Simulation summary

DFT (r2SCAN) predicts that In on Hf's site next to interstitial H in monoclinic HfO2 (P21/c) (charge 0, C1 symmetry, local vibrational mode: the highest of 2, mainly a stretch of O-H) has a share of the mode's kinetic energy (on the defect's H) of 0.94 and a share of the mode's kinetic energy (on an O 0.97 Å from the defect's H) of 0.06.

r2SCAN+rVV10 gives the etch step (*O)3Si(CH3) + HF(g) + NH3(g) → (*O)3SiF + CH4(g) + NH3(g) (HF replacing CH3, with NH3 as the proton's relay) on amorphous SiO2 with 4.1 Si-CH3 per nm² (at the Si that starts bonded to O at 1.61, O at 1.64, O at 1.66 and C at 1.84 Å, whose 1.84 Å bond breaks, 1.45 nm² cell) (remark: one patch of a glass that a learned potential made; one site of one small amorphous model) a highest occupied level of the slab (before the step, relative to vacuum) of -7.25 eV and a lowest unoccupied level of the slab (before the step, relative to vacuum) of -1.11 eV.

PBEsol ΔSCF on r2SCAN+rVV10 geometries gives a C atom (in C4H11OSi; bonded to 2 H, O and C) of reacted SiMe3(OEt) (split into C4H11OSi (on Ru) and CH3 (on Ru)) on adsorbate-free Ru (0001) facet (coverage 0.99 per nm²) (remark: not checked against measurements; other products may be lower) a core-level C 1s binding-energy shift (relative to C bonded to 2 H, O and C in gaseous SiMe3(OEt), after adding the adsorbate-free surface's work function) of -1.21 eV.

harmonic transition-state theory on optB88-vdW//rev-vdW-DF2 predicts that the splitting of surface-bound MoO2(NH2)Br2 into surface-bound MoO2(NH2)Br and one bromine adatom on the (001) face of beta-Mo2N terminated by molybdenum and nitrogen (remark: the same calculation in rev-vdW-DF2 missed its lab check on barriers) has a log10 of the forward rate constant in s⁻¹ (200 °C) of 11.8, a log10 of the forward rate constant in s⁻¹ (300 °C) of 11.9, a log10 of the forward rate constant in s⁻¹ (400 °C) of 12.0 and a log10 of the backward rate constant in s⁻¹ (300 °C, per site at unit coverages) of 0.4.

hybrid DFT (HSE06) predicts that LiCa2Ge3 (Pnnm) (r2SCAN structure, axes c < a < b) has a product ρλ of resistivity and mean free path (constant mean free path, along a) of 75.8 ×10⁻¹⁶ Ω m², a product ρλ of resistivity and mean free path (constant mean free path, along b) of 679 ×10⁻¹⁶ Ω m², a product ρλ of resistivity and mean free path (constant mean free path, along c) of 17.9 ×10⁻¹⁶ Ω m² and a product ρλ of resistivity and mean free path (constant mean free path, from the conductivity's mean over directions) of 42.5 ×10⁻¹⁶ Ω m².

hybrid DFT (HSE06) gives vacancy-compensated Fe-doped Pca2₁ HfO2, Fe on 18.8% of cation sites and vacancies on 4.69% of O sites (stress-free, one quasi-random Hf26Fe6O61 cell) (remark: not checked against measurements) a lattice constant a of 5.209 Å, a lattice constant b of 5.016 Å and a lattice constant c of 5.048 Å.

hybrid DFT (HSE06) gives SH_Se substitutional complex in monolayer 1T-PtSe2 without substrate (remark: a hybrid suits the metal reservoir poorly; not checked against measurements) a formation energy when neutral (from α-S, H2 gas and solid Se) of 0.73 eV.

optB88-vdW//rev-vdW-DF2 gives the reaction SiOC(CH3)(CHC(CH3)(O))* → acac* + Si* on Ir(111) (acac: acetylacetonate) (remark: not checked against measurements) a reaction energy (each species adsorbed separately) of 0.30 eV.

ωB97M-V/C-PCM//B3LYP-D4 predicts that the aqueous cleavage of the Si-N bond of SiF2-NH in the ring SiF2NH(SiH2NH)2 (a cluster model of silicon nitride) by water (3 further explicit waters, in pure water, an alternative to the lowest path found, associative path) (remark: this method missed its lab check; ωB97M-V's Si-N barriers are far below those from measured etch rates) has a Gibbs energy barrier at 25 °C (largest rise from the reactants or any minimum reached first) of 66.2 kJ/mol.

rev-vdW-DF2 gives the reaction 3 MoF6(g) + 7 SiH3CH3(g) → Mo3Si(s) + 6 SiF3CH3(g) + 10 H2(g) + CH4(g) (remark: this method missed its lab check, putting depositions too far uphill) an electronic reaction energy of -22.02 eV, a reaction free energy with each gas at 1 bar (200 °C) of -25.71 eV, a reaction free energy with each gas at 1 bar (300 °C) of -26.43 eV and a reaction free energy with each gas at 1 bar (400 °C) of -27.16 eV.

DFT (r2SCAN) gives polar orthorhombic ZrO2 (space group Pca2₁) ((111) film at -1% biaxial strain, uniform polarization reversal with oxygen crossing the cation planes, through Pbcm) (remark: the same calculation in r2SCAN+rVV10 missed its lab check; real films switch at far lower fields) an intrinsic coercive field from the path's steepest slope (forward) of 14.3 MV/cm and an intrinsic coercive field from the path's steepest slope (backward) of 14.3 MV/cm.

DFT (r2SCAN) gives an O atom (neighbours Ga at 1.87 Å (which has 4 O), In at 2.02 Å (4 O), Zn at 2.17 Å (4 O); 1.84 Å from the defect) at an O vacancy (charge +2; the missing O was bonded to 1 In, 2 Ga and 1 Zn; nearest metals Ga at 1.9 Å, Ga at 2.0 Å, Zn at 2.1 Å, In at 2.5 Å and Zn at 3.7 Å) in a-InGaZnO4 at a low density of 5.24 g/cm³ (remark: such values missed their lab check; a learned potential made the glass; includes a lasting rearrangement of the glass; the sign means little, as η is near 1) a quadrupole coupling C_Q of ¹⁷O of 5.65 MHz and a field-gradient asymmetry η of 0.93.

DFT (r2SCAN) predicts that a Mg interstitial defect in hafnium zirconate (HfZrO4) (P-1) (an ordered alloy) (remark: the guest may have taken a host atom's site; this charge state isn't settled) has a distance from the Mg atom to its nearest neighbour, O (charge -2) of 1.95 Å.

rev-vdW-DF2//r2SCAN+rVV10 predicts that H2O2 on mono-Cl-terminated Si(100)-(2×1), both dimer atoms carrying one Cl each (coverage 0.85 per nm², intact) (remark: not checked against measurements; at best metastable, as a reacted form is lower in r2SCAN+rVV10) has an adsorption energy (negative if bound) of -0.17 eV.

DFT (r2SCAN) predicts that H hopping between interstitial positions in rhodium monosilicide (RhSi) (Pnma) (at the highest saddle for diffusion along [010], H next to 1 Rh and 2 Si) has a vibrational energy ħω of H in the fixed host (lower of two modes across the path) of 68 meV and a vibrational energy ħω of H in the fixed host (higher of two modes across the path) of 209 meV.

B3LYP-D4/C-PCM gives the aqueous SiH(SiH3)2-SiH3 + H3O⁺ reaction (acid hydrolysis of the Si–Si bond in a cluster model of silicon) (3 further explicit waters, etchant at 1 mol/L, direct path with no adduct) (remark: this method missed its lab check; probably too high, as the hydronium must stay beside the bond) a Gibbs energy rise at 25 °C (between the two points that set ωB97M-V's barrier) of 203.3 kJ/mol.

collision-limit rate theory on ωB97M-V//ωB97X-D3(BJ) gives the gas-phase ligand exchange ScCl3 + AlH3 → ScHCl2 + AlH2Cl (remark: not checked against measurements; no saddle was found, and the real rate may be far lower; the pair may be trapped as a complex) a log10 of an upper bound on the reaction probability per collision (100 °C, high-pressure limit) of -5.9, a log10 of an upper bound on the reaction probability per collision (200 °C, high-pressure limit) of -4.4, a log10 of an upper bound on the reaction probability per collision (300 °C, high-pressure limit) of -3.3 and a log10 of an upper bound on the reaction probability per collision (400 °C, high-pressure limit) of -2.6.

optB88-vdW//rev-vdW-DF2 gives bond scission in Co(CO)4* giving Co(CO)3* and CO* on the Si-terminated (111) facet of CoSi2 bearing 16.1 Si adatoms per nm² (1.12 nm² cell) (remark: this method puts whole depositions too far uphill) a reaction energy (each species adsorbed separately) of 0.79 eV.

r2SCAN+rVV10 predicts that an antiparallel bilayer of GaSe-type AlS on H-MoTe2 in AbA AccA stacking (sites lettered from the bottom, anions in capitals, strained to a common lattice) (remark: not checked against measurements) has an energy relative to AbA BaaB stacking of 64.99 meV per unit cell, an interlayer spacing between the facing atomic planes of 4.039 Å and an electrostatic potential step (vacuum above minus below) of 33.8 mV.

r2SCAN+rVV10 gives HfO2 in the tetragonal P42/nmc structure with Ca replacing 6.25% of the cations, charge-balanced by vacancies on 3.12% of the O sites (clamped to the polar phase's (001) plane at 0% biaxial strain, in its own lowest orientation, one quasi-random Hf30Ca2O62 cell) (remark: the tetragonal cell is distorted, and is tetragonal only on average) a volume per cation site of 33.41 Å³ and a mean in-plane stress (positive if tensile) of 1.0 GPa.

DFT (r2SCAN) predicts that an O atom (bonded to 3 Ga; 3.45 Å from the defect) at an O vacancy (charge +2; the missing O was bonded to 3 Ga; nearest metals Ga at 2.4 Å, Ga at 2.5 Å, Ga at 2.6 Å, Ga at 3.5 Å and Ga at 3.5 Å) in am-Ga2O3 (remark: not checked against measurements; a learned potential made the glass; includes a lasting rearrangement of the glass; without the cell's charged background, about 0.2 eV higher per unit of positive charge; with the core hole its sign may differ) has an initial-state O 1s binding-energy shift (relative to its element's mean in the defect-free film) of 1.01 eV and an initial-state O 1s binding-energy shift (relative to the same atom without the defect) of 0.17 eV.

rev-vdW-DF2 gives the band of the Ge-Si stretch of SiH bonded to two Cl and Ge (one mode per cell) at the reacting site after the step SiH2Cl2(g) → SiHCl2* + H* (at two bonded surface atoms (bare Ge and bare Ge)) on otherwise H-covered Ge(110) (1.4 nm² cell) (remark: the product may have lower forms) a harmonic wavenumber of 314 cm-1.

HSE06 (relaxed in HSE06) gives oxygen vacancy in 2:1:1 amorphous In-Ga-Zn oxide (In:Ga:Zn cation ratio) (mean over sites) (remark: a learned potential made the glass; not checked against measurements) a lowest single-hop barrier (charge +2, the vacancy moves) of 0.63 eV.

DFT (r2SCAN) gives a junction of two bcc Mo(110) electrodes separated by C at 7.1 atoms per nm² (listed from the bottom up, close-packed rows parallel) (remark: an idealized interface) a mean Bader charge of the interlayer's C atoms of -1.50 e and a shortest C-Mo distance of 2.05 Å.